DFT results

Ti4CN3 in C2/m, ε_biax = -1.2% in the (001) plane
functional: PET-OMat-S (machine-learned potential)
average volume per atom: 9.6 A^3/atom

InFeSe2 in I4/mcm
functional: LDA
remark: doubtful
average volume per atom: 20.3 A^3/atom

YScIn2N4 in Fmmm
functional: vdW-DF
average volume per atom: 13.7 A^3/atom

Fe3Co3Pd2Ni4 in Cm, uniaxial [100] strain of +1.2%
functional: SevenNet-l3i5 (machine-learned potential)
average volume per atom: 11.6 A^3/atom

Fe2Co3Ni3 in P-4m2, ε_biax = +0.75% in the (001) plane
functional: MEAM (force field)
average volume per atom: 11.4 A^3/atom

Nb2AsP in Imm2, ε_biax = -0.75% in the (001) plane
functional: PBE
average volume per atom: 16.8 A^3/atom

Sr3Nb2S7 in C2/m
functional: r²SCAN
average volume per atom: 23.7 A^3/atom

CaTiMoO6 in P312, uniaxial [0001] strain of -1%
functional: PET-MAD-S 1.6 (machine-learned potential)
average volume per atom: 12.5 A^3/atom

LaIr3Si2 in P6/mmm, ε_biax = -2% in the (0001) plane
functional: PBE
average volume per atom: 16.6 A^3/atom

Hf3SiO8 in Cmmm
functional: revPBE
average volume per atom: 11.8 A^3/atom

Sb2S2Te in I4/mmm, at p = 4.5 GPa
functional: PET-MAD-S 1.6 (machine-learned potential)
average volume per atom: 23.7 A^3/atom

LiAl5S8 in F-43m
functional: PET-OMat-S+D3(BJ) (machine-learned potential)
average volume per atom: 17.5 A^3/atom